Relaxed structures from a DFT study of an N vacancy near the interface of SiO2 on the polar faces of Al0.25Ga0.75N

They can include metastable forms and reference structures, such as a clean host or a free molecule. Learned potentials proposed many of the starting structures, and made any amorphous part.

A periodic cell (Al40Ga118H12N149O146Si66, net moment 1 μB), relaxed in HSE06:
531
Lattice="11.0371 11.4701 0 -11.9201 11.4701 0 0.8757 -0.6175 24.9292" pbc="T T T"
N 2.299 8.834 0.449
N -2.99 7.174 0.492
N -3.432 18.648 0.504
N 1.854 20.301 0.45
N -6.865 11.054 0.594
N 4.615 11.058 0.599
N -2.084 4.151 0.691
N 3.291 5.711 0.721
N 0.157 6.44 0.707
N -6.062 7.921 0.692
N 5.419 7.926 0.695
N -2.525 15.624 0.689
N -5.686 16.357 0.75
N 2.847 17.179 0.725
N -0.287 17.91 0.71
N -0.728 9.556 0.845
N -3.707 10.311 0.85
N 5.792 16.355 0.751
N -1.116 1.131 0.941
N 1.027 3.386 0.856
N 7.774 10.317 0.858
N -10.048 11.875 0.876
N 1.434 11.88 0.872
N -1.557 12.601 0.938
N -4.706 13.368 0.873
N 6.774 13.368 0.88
N 0.586 14.858 0.856
N -1.171 21.027 0.851
N -7.795 14.157 0.96
N 3.685 14.157 0.962
Ga -1.192 7.705 1.231
Ga -7.392 9.289 1.217
Ga 4.088 9.292 1.22
Ga -1.632 19.176 1.24
Ga -0.332 4.692 1.338
Ga -3.458 5.401 1.253
Ga 1.917 7.027 1.264
Ga -4.268 8.502 1.307
Ga 7.212 8.507 1.317
Al -10.432 10.055 1.283
Al 1.048 10.059 1.277
Ga -8.184 12.31 1.316
Ga 3.296 12.312 1.322
Ga -0.773 16.163 1.341
Ga -3.899 16.874 1.255
Ga 1.474 18.494 1.269
Ga 2.78 3.968 1.426
Al 5.013 6.167 1.378
Al -2.001 10.848 1.428
Al 9.479 10.85 1.44
Ga -5.137 11.548 1.351
Ga 6.342 11.55 1.361
Ga -2.919 13.86 1.406
Ga 8.56 13.858 1.415
Ga 2.34 15.436 1.431
Al 4.57 17.633 1.381
Al 0.584 1.647 1.464
Al 0.144 13.12 1.461
Ga -6.021 14.635 1.502
Ga 5.459 14.634 1.508
N -3.459 5.437 3.243
N -1.219 7.709 3.207
N -7.384 9.216 3.219
N 4.097 9.219 3.221
N 1.092 9.975 3.197
N -3.897 16.914 3.242
N -1.656 19.182 3.216
N 0.651 21.442 3.202
N 0.615 1.636 3.327
N -0.323 4.681 3.284
N 4.996 6.212 3.278
N 1.961 7.005 3.251
N -4.334 8.473 3.252
N 7.148 8.478 3.263
N -2.049 10.786 3.301
N 9.433 10.787 3.312
N -5.161 11.552 3.299
N 6.32 11.552 3.31
N -8.205 12.317 3.288
N 3.275 12.316 3.292
N 0.176 13.108 3.324
N -2.962 13.872 3.347
N -0.762 16.154 3.285
N 4.553 17.675 3.282
N 1.521 18.471 3.257
N 2.796 3.991 3.359
N 8.517 13.867 3.356
N -6.024 14.67 3.413
N 5.455 14.665 3.418
N 2.358 15.458 3.363
Ga -0.712 9.491 3.845
Ga 1.019 3.431 3.942
Ga -2.1 4.201 3.925
Al 3.251 5.741 3.904
Ga 0.153 6.472 3.865
Ga -2.982 7.21 3.884
Al -6.069 7.975 3.861
Al 5.412 7.98 3.866
Al 2.373 8.749 3.875
Ga -3.835 10.264 3.901
Ga 7.648 10.268 3.916
Ga -6.919 11.01 3.913
Ga 4.562 11.011 3.919
Ga -9.981 11.788 3.873
Ga 1.498 11.79 3.873
Ga -1.612 12.588 3.911
Ga 9.868 12.587 3.928
Ga -7.811 14.118 3.944
Ga 0.58 14.903 3.944
Ga -2.54 15.675 3.921
Al -5.612 16.439 3.919
Al 5.864 16.432 3.928
Al 2.809 17.206 3.914
Ga -0.287 17.943 3.874
Ga -3.419 18.685 3.893
Al 1.931 20.216 3.879
Ga -1.15 20.962 3.858
Ga -4.725 13.337 3.962
Ga 6.753 13.336 3.977
Ga 3.67 14.116 3.953
N 3.219 5.744 5.806
N 0.17 6.438 5.838
N -2.981 7.228 5.834
N -6.082 8.008 5.772
N 5.4 8.015 5.779
N 2.389 8.725 5.802
N -0.73 9.498 5.792
N -9.997 11.798 5.819
N 1.483 11.799 5.82
N -1.624 12.575 5.843
N -5.609 16.434 5.814
N 5.863 16.418 5.825
N 2.777 17.204 5.818
N -0.27 17.911 5.847
N -3.413 18.706 5.845
N 1.947 20.191 5.805
N -1.162 20.971 5.805
N 0.982 3.436 5.873
N -2.055 4.201 5.871
N -3.882 10.295 5.854
N 7.607 10.3 5.873
N -6.901 10.995 5.878
N 4.583 10.994 5.884
N 9.858 12.574 5.862
N -4.749 13.301 5.896
N 6.73 13.296 5.913
N -7.822 14.11 5.884
N 3.66 14.101 5.892
N 0.544 14.909 5.874
N -2.494 15.678 5.866
Al -0.313 4.683 6.444
Al 1.911 6.967 6.408
Ga -1.2 7.722 6.429
Al -7.353 9.237 6.438
Al 4.127 9.242 6.443
Ga 1.031 10.014 6.425
Ga -2.076 10.774 6.412
Ga 9.415 10.77 6.441
Ga 0.15 13.087 6.443
Ga -2.958 13.862 6.442
Al -0.752 16.156 6.447
Al 1.473 18.433 6.418
Ga -1.632 19.201 6.45
Ga 0.599 21.485 6.437
Ga 0.599 1.614 6.456
Ga 2.767 3.95 6.452
Ga -3.42 5.447 6.511
Ga 4.996 6.235 6.495
Ga -4.324 8.493 6.481
Ga 7.161 8.498 6.493
Al -5.175 11.547 6.467
Al 6.306 11.543 6.483
Ga -8.237 12.302 6.471
Ga 3.246 12.297 6.48
Ga 8.518 13.856 6.461
Ga -6.041 14.649 6.484
Ga 5.433 14.635 6.519
Ga 2.331 15.405 6.472
Ga -3.856 16.925 6.513
Ga 4.554 17.7 6.502
N -0.316 4.651 8.328
N 1.91 6.944 8.311
N -2.086 10.763 8.343
N -0.756 16.123 8.331
N 1.476 18.405 8.322
N 0.63 1.57 8.398
N 2.796 3.911 8.39
N -1.24 7.737 8.37
N -4.371 8.465 8.444
N -7.319 9.21 8.351
N 4.157 9.22 8.366
N 1.022 10.064 8.386
N 9.418 10.756 8.376
N -5.187 11.569 8.36
N 6.289 11.553 8.382
N -8.269 12.344 8.432
N 3.219 12.319 8.442
N 0.173 13.043 8.376
N 8.507 13.838 8.381
N -2.969 13.851 8.358
N -6.076 14.691 8.44
N 2.365 15.347 8.414
N -1.662 19.224 8.395
N 0.607 21.539 8.399
N -3.469 5.42 8.461
N 5.04 6.231 8.487
N 7.117 8.471 8.454
N 5.4 14.658 8.482
N -3.905 16.903 8.465
N 4.604 17.691 8.495
Ga 0.094 6.45 8.918
Ga 2.354 8.744 8.88
Ga -1.642 12.561 8.938
Al -7.819 14.14 8.94
Ga -0.342 17.917 8.927
Ga 1.924 20.207 8.899
Ga 1.017 3.382 9.022
Ga -2.085 4.152 9.011
Ga 3.258 5.677 9.031
Ga -0.774 9.511 8.995
Ga -3.857 10.269 8.979
Ga 7.633 10.276 9.007
Ga -6.934 11.017 8.998
Ga 4.549 11.02 9.015
Al -9.997 11.817 9.003
Al 1.474 11.826 8.98
Ga 9.85 12.562 8.953
Ga -4.734 13.369 9.01
Al 3.657 14.093 9.018
Ga 0.569 14.843 9.026
Ga -2.525 15.625 9.014
Ga 2.825 17.123 9.031
Ga -2.999 7.216 9.087
Al -6.077 7.984 9.142
Al 5.408 7.988 9.135
Ga 6.748 13.331 9.057
Al -5.617 16.412 9.138
Al 5.861 16.393 9.147
Ga -3.426 18.697 9.097
Ga -1.164 20.989 9.051
N 0.128 6.484 10.838
N 2.311 8.701 10.826
N -1.676 12.575 10.839
N -7.851 14.175 10.789
N -0.305 17.942 10.848
N 1.901 20.132 10.836
N -2.059 4.101 10.925
N -3.838 10.28 10.894
N 7.683 10.286 10.907
N -9.974 11.826 10.949
N 1.427 11.814 10.869
N 9.852 12.582 10.854
N 3.633 14.096 10.864
N -2.51 15.568 10.927
N 0.983 3.305 10.967
N 3.179 5.728 11.019
N -2.986 7.222 11.025
N -0.772 9.536 10.983
O 4.523 10.905 11.017
N -6.977 10.999 10.992
N 6.813 13.318 11
N -4.69 13.374 10.951
N 0.525 14.757 10.969
N 2.75 17.162 11.012
N -3.405 18.7 11.04
N -1.107 21.028 11.047
N -6.16 8.057 11.13
N 5.328 8.056 11.099
N -5.624 16.397 11.104
N 5.864 16.376 11.104
Al 1.842 6.956 11.176
Al 1.42 18.393 11.155
Ga 1.025 10.033 11.296
Ga -8.182 12.422 11.368
Al 0.536 1.536 11.518
Ga -0.292 4.67 11.511
Ga -2.106 10.828 11.502
Ga 9.433 10.821 11.496
Ga -5.163 11.581 11.507
Al 0.055 12.982 11.498
Al -2.928 13.829 11.535
Al 8.579 13.834 11.527
Ga -0.739 16.126 11.517
Ga 0.712 21.488 11.524
Ga 7.194 8.536 11.641
Ga -6.106 14.548 11.596
Ga 5.386 14.517 11.599
Ga 2.731 3.887 11.657
Ga -3.333 5.396 11.677
Ga -1.2 7.716 11.706
Ga -4.292 8.53 11.667
Al -7.558 9.307 11.651
Al 3.928 9.256 11.674
Ga 2.29 15.323 11.657
Ga -3.772 16.87 11.678
Ga -1.605 19.191 11.721
Ga 4.957 6.216 11.804
Ga 3.154 12.427 11.78
Ga 4.518 17.663 11.8
Ga 6.472 11.6 11.863
O 0.239 0.972 13.141
O -8.78 9.686 13.1
O -0.235 12.384 13.11
O -6.724 13.579 13.09
H 2.793 3.786 13.18
O -0.053 5.17 13.235
H -0.961 7.865 13.217
O 2.974 9.376 13.18
O 4.999 13.541 13.153
O -2.614 13.605 13.224
O 8.862 13.635 13.227
H 2.293 15.29 13.184
O -0.54 16.643 13.239
H -1.416 19.332 13.241
O -5.019 11.374 13.271
O -2.726 5.327 13.379
O -3.962 8.911 13.429
O 7.383 8.99 13.416
O -3.218 16.755 13.394
O 4.959 6.173 13.635
O 9.051 11.091 13.615
O 4.537 17.551 13.63
O -2.424 11.044 13.702
Si 7.413 10.542 13.819
Si -1.626 12.547 13.919
Si 9.864 12.587 13.914
Si -4 10.401 14.018
Si -1.339 5.278 14.188
Si -1.823 16.727 14.196
Si -8.463 9.342 14.708
Si -6.63 13.827 14.691
Si 4.894 13.933 14.712
Si 3.165 9.297 14.803
O 2.982 19.27 14.757
O -5.491 14.985 14.892
O 6.027 15.092 14.866
O -7.177 10.257 14.955
O 4.333 10.387 14.989
Si 3.761 17.873 15.004
Si 4.274 6.36 15.082
O 3.378 14.345 15.082
O -1.253 4.026 15.203
O -1.292 6.574 15.196
O 3.592 7.81 15.168
O -8.123 14.222 15.179
O -1.698 15.484 15.217
O -1.798 18.034 15.193
O 3.067 5.27 15.256
O 6.9 10.783 15.33
O 2.554 16.806 15.265
O -0.816 1.485 15.445
O -1.233 12.939 15.435
O -4.57 10.464 15.541
O -6.185 12.58 15.609
O 1.222 3.257 15.676
O 5.256 12.73 15.724
O 0.787 14.726 15.655
Si 2.749 3.788 15.832
O -9.65 9.559 15.789
O 1.906 9.592 15.796
Si 2.296 15.3 15.803
Si -6.08 10.999 15.875
Si 5.411 11.145 15.899
Si -0.346 2.968 15.984
O -3.619 5.649 15.974
Si -0.777 14.42 15.973
O -4.059 17.008 16.014
Si -4.69 15.502 16.197
Si 6.794 15.619 16.175
Si -2.419 6.715 16.328
Si -2.906 18.136 16.348
O 5.26 6.358 16.396
O -6.339 6.538 16.361
O -2.757 8.303 16.53
O 8.64 8.254 16.557
O -0.512 9.722 16.674
O -1.03 21.162 16.688
O -3.644 14.411 16.764
O 7.803 14.508 16.767
Si 1.02 9.438 17.155
Si 0.509 20.891 17.16
O 5.632 15.758 17.297
O 3.036 3.835 17.401
Si -1.951 9.435 17.376
Si 9.444 9.401 17.387
O -6.512 10.627 17.379
O 5.119 10.662 17.397
O 2.609 15.313 17.369
O -5.798 15.615 17.382
O -0.757 3.062 17.56
O -1.168 14.489 17.555
Si -5.805 5.79 17.733
O 8.531 10.722 17.67
O -2.85 10.757 17.66
Si 5.726 5.657 17.796
O -1.912 6.242 17.792
O -2.343 17.698 17.802
O 1.112 7.983 17.918
O 0.632 19.443 17.927
Si -2.299 2.984 18.096
Si -2.707 14.403 18.095
O -10.028 10.566 18.214
O 1.495 10.574 18.234
O 7.032 6.238 18.606
O -4.477 6.328 18.553
Si 2.74 16.121 18.74
Si 3.179 4.633 18.773
O 4.478 5.606 18.808
O 4.002 17.145 18.763
O -1.549 8.938 18.867
Si -6.486 11.059 18.934
O -2.904 13.051 18.933
O 8.555 13.071 18.888
O -2.055 20.394 18.88
O 1.895 5.593 18.968
Si -2.961 5.813 18.952
Si 5.015 11.084 18.957
Si -3.391 11.525 19.004
Si 8.069 11.545 19.018
O 1.431 17.049 18.95
Si -3.36 17.231 18.974
O -2.779 4.199 19.073
O -7.397 12.389 19.138
O 4.072 12.397 19.105
O -3.166 15.623 19.07
O -4.967 11.474 19.219
Si 1.436 7.112 19.272
O 6.505 11.532 19.323
Si 0.988 18.569 19.273
Si -10.202 11.107 19.745
O 3.382 3.442 19.83
O -6.963 9.764 19.808
O 4.509 9.778 19.796
Si 1.291 11.131 19.754
O 2.98 14.935 19.797
O 2.122 1.185 19.959
O 2.666 7.864 19.997
O 1.69 12.683 19.96
O 2.235 19.312 19.978
Si -8.322 13.338 20.089
Si 3.171 13.359 20.069
Si 9.99 9.847 20.21
Si -1.465 9.856 20.205
O -0.238 10.893 20.182
O 11.232 10.863 20.18
O -2.498 6.514 20.324
O 0.17 6.916 20.291
O -2.775 10.775 20.303
O 8.713 10.809 20.31
O -2.905 17.931 20.348
O -0.258 18.39 20.317
Si -8.158 9.128 20.709
Si 3.321 9.15 20.716
O -9.29 10.277 20.784
O 2.2 10.309 20.806
Si -1.217 7.147 21.084
Si -1.649 18.607 21.105
O -1.351 8.739 21.346
O -1.819 20.198 21.349
O -7.582 13.374 21.52
O 3.925 13.383 21.494
O -6.13 11.226 22.108
O 5.34 11.222 22.115
O -7.826 8.669 22.239
O 3.661 8.682 22.242
O -1.333 6.482 22.593
Si -6.678 12.637 22.61
Si 4.804 12.643 22.603
O -1.759 17.96 22.622
O 5.367 4.212 23.225
O 1.585 7.309 23.244
O -5.327 8.634 23.177
O 6.157 8.639 23.18
O 4.92 15.674 23.233
O 1.137 18.774 23.246
O 0.008 4.275 23.3
O 2.766 4.705 23.346
O -0.433 15.738 23.296
O -1.274 1.92 23.388
O -2.692 4.111 23.391
O -4.069 6.258 23.4
O -5.49 13.419 23.391
O -1.722 13.387 23.391
O 5.996 13.417 23.385
O -3.134 15.578 23.388
O 2.32 16.171 23.351
O -4.504 17.733 23.405
O 1.546 0.869 23.52
Si 2.719 8.383 23.549
Ga -5.461 10.371 23.535
Ga 6.018 10.376 23.542
O 1.1 12.341 23.517
Si 2.272 19.847 23.549
O 4.686 6.618 23.552
O -2.744 8.329 23.564
O 8.734 8.335 23.577
O -3.718 10.904 23.587
O 7.761 10.909 23.593
O 4.24 18.082 23.551
Ga 1.202 5.571 23.681
Si -2.512 6.746 23.679
O -9.462 9.858 23.679
O 2.021 9.863 23.681
O -1.145 10.347 23.654
O 10.333 10.35 23.653
O -7.796 12.124 23.747
O 3.675 12.147 23.735
Ga -4.897 15.193 23.728
Ga 6.581 15.191 23.73
Ga 0.756 17.038 23.684
Si -2.95 18.224 23.694
Si -1.267 3.463 23.804
Si 4.214 5.082 23.848
Si -5.322 7.23 23.845
Si 6.162 7.235 23.848
Si -1.71 14.931 23.802
Ga -0.201 0.594 23.89
Ga -0.644 12.062 23.887
Si 3.768 16.547 23.852
Si -2.619 9.85 24.012
Si 8.861 9.857 24.021
Si -9.203 11.408 24.047
Si 2.277 11.417 24.043
H 1.929 2.745 24.762
H 0.094 9.037 24.755
H -3.87 12.721 24.779
H 7.611 12.72 24.786
H 1.49 14.221 24.762
H -0.351 20.509 24.762
H -6.821 13.577 24.877
H 4.656 13.575 24.879
